First-principles data

Formula & Space group & Theory & Formation energy [eV/atom] \\
\hline
Cd2Sn2AsSb3 & C2 & HSE06 & -0.11 \\
AuPdSrSi2 & #119 & vdW-DF2 & -0.49 \\